Calculated properties

A neutral titanium-site vacancy (6-fold site) in Ti4C3Bi in #166 (32-atom supercell) was studied in r2SCAN+SOC, where its average DOS within approximately ±0.4 eV of the Fermi level equals 0.467 states/eV per atom.
Within HISS, Zr6FeCo5 in Cmmm is found to have an average DOS within approximately ±0.4 eV of the Fermi level of 0.343 states/eV per atom, a DOS spin polarization near EF of 47.22 % and a maximum local spin moment of 2.103 Bohr magnetons.
Within PBEsol, a molybdenum substitutional on copper in Cu3Au-type Cu3Pt (on 1 of 24 sublattice sites) is found to have an average DOS within approximately ±0.4 eV of the Fermi level of 0.406 states/eV per atom.
Within PBEsol, a platinum substitutional on iridium in Ni3Ir in #123 (on 1 of 8 sublattice sites) is found to have an average DOS within approximately ±0.4 eV of the Fermi level of 1.669 states/eV per atom, a DOS spin polarization near EF of -19.00 %, a net spin magnetization integrated over the cell of 8.989 Bohr magnetons and a maximum local spin moment of 0.588 Bohr magnetons.
Within LDA, a neutral cobalt antisite on the rhodium site (site 2 of 2) in Al4CoRh2 in #123 (28-atom supercell) is found to have an average DOS within approximately ±0.4 eV of the Fermi level of 0.487 states/eV per atom.
A neutral niobium antisite on the tantalum site (3-fold site) in NbTaC2 in #157 (36-atom supercell) was studied in r2SCAN+SOC, where its average DOS within approximately ±0.4 eV of the Fermi level equals 0.460 states/eV per atom.
A neutral gallium-site vacancy (next to 10 Ga and 2 Mg) in Ga5Mg in #155 (24-atom supercell) was studied in HSE06, where its average DOS within approximately ±0.4 eV of the Fermi level equals 0.336 states/eV per atom.
double perovskite IrLuBa2O6 was studied in PBEsol, where its average DOS within approximately ±0.4 eV of the Fermi level equals 0.409 states/eV per atom, its DOS spin polarization near EF equals -30.01 % and its maximum local spin moment equals 0.896 Bohr magnetons.
Within r2SCAN, RuNbTa2 in #225 is found to have an average DOS within approximately ±0.4 eV of the Fermi level of 0.637 states/eV per atom.
Within vdW-DF2, WTa2Zr2C5 in #8 is found to have an average DOS within approximately ±0.4 eV of the Fermi level of 0.306 states/eV per atom.
RuCr3V3Mn in #47 was studied in HSE06 (remark: doubtful: a missing or small moment may come from starting with too little spin, or none), where its average DOS within approximately ±0.4 eV of the Fermi level equals 0.419 states/eV per atom, its Hill shear modulus equals 143.0 GPa and its Young's modulus E in the Hill approximation equals 365.6 GPa.
Within r2SCAN, an antimony substitutional on tantalum in Re3TaS4Te4 in #160 (on 1 of 4 sublattice sites) is found to have an average DOS within approximately ±0.4 eV of the Fermi level of 0.389 states/eV per atom.